Simulation summary

- Ag2AlBSe4 (space group I-4): r²SCAN ΔH$_f$ -0.4 eV atom⁻¹
- MgHg$_2$Se$_3$ (space group Cmc2$_1$, #36): r2SCAN+U magnetic moment 0.0 μB per atom
- SiSeS (space group Ima2, #46): diffusion Monte Carlo on cohesion (with LDA's fixed nodes) cohesive energy E$_{coh}$ from diffusion quantum Monte Carlo 4.03 eV atom⁻¹
- spinel magnesium cobaltite: r²SCAN ΔH$_f$ -1.8 eV atom⁻¹
- vanadyl selenite (space group P2$_1$/c, #14): r2SCAN+U crystallographic density D$_x$ 4.16 g cm⁻³, formation energy ΔE$_{cp}$ relative to the most competing phases 8 meV atom⁻¹
- Ti$_3$Mn (space group Immm, #71): PBEsol+DMFT at 600 K with a fixed double counting spectral weight on magnetic ions normalised to the total at the poorer edge of the DMFT energy gap, assigned 0 if there is no gap or a broad band sets it 0.00 %
- Sr$_{10}$MnRu$_4$O$_{20}$ (space group I4/m, #87): r²SCAN ΔH$_f$ -2.4 eV atom⁻¹
- Sc2GeSe (space group R-3m): r2SCAN+rVV10 G 52 GPa, E 128 GPa
- Ni2GeO4 (space group Fd-3m), transition: Néel: HSE06 fit to orders Curie–Weiss temperature Θ$_{CW}$ from a spin-model fit to HSE06 energies of magnetic orders 13 K; vs experiment: Curie-Weiss temperature 0 K
- gahnite (zinc aluminate): G0W0 with spin-orbit coupling theoretical band gap E$_g$ 7.2 eV
- calcium diazenide (space group I4/mmm, #139): r²SCAN G 33 GPa, E 88 GPa
- CuSbS (space group Pnma, #62): r²SCAN ΔH$_f$ -0.2 eV atom⁻¹
- thorium monophosphide (space group Fm$\bar{3}$m, #225): r²SCAN magnetic moment 0.0 μB per atom
- Y$_3$Zr$_2$N$_4$ (space group P$\bar{3}$m1, #164): the RPA on formation and cohesion (on r2SCAN's orbitals) RPA cohesive energy 6.50 eV atom⁻¹
- chalcopyrite beryllium silicon nitride: r²SCAN G 188 GPa, E 447 GPa
- Fe$_2$Co$_3$Ga (space group P$\bar{3}$m1, #164), (11$\bar{2}$0) slab: r²SCAN work function φ 4.8 eV